First-principles data

Compound & Space group & Theory & Energy separation to the next valence band of the same spin [eV] \\
\hline
Cr2GeVS6 & R3 & r2SCAN meta-GGA & 0.05 \\